We ran HSE06 on interstitial H near the interface of Si3N4 on Si(111) (2.4 Å into the Si from interface 1, bonded to 1 Si at charge +1, bonded to 1 Si at charge -1) (remark: one site in one model; one charge is only metastable; this method missed its lab check; includes rebonding) and found that its ε<sub>vert</sub>(0→+1) − E<sub>V</sub>(Si) is 0.69 eV, its lattice relaxation energy following the vertical 0 → +1 transition is 0.97 eV and its total mass-weighted displacement, +1/0 is 4.7 amu^½ Å.